{"formula": "HfTa2NbN4", "sg": "Cmmm", "xc": "TPSS", "density of states within about 0.2 eV of the Fermi level [states/eV per atom]": 0.383}
{"formula": "orthorhombic PdAuBi8", "sg": "C222", "case": "uniaxially strained by -0.75% along [010]", "xc": "PBEsol", "density of states within about 0.2 eV of the Fermi level [states/eV per atom]": 0.570, "energy relative to the unstrained cell [meV/atom]": 0.331, "uniaxial stress, positive in tension [GPa]": -0.418}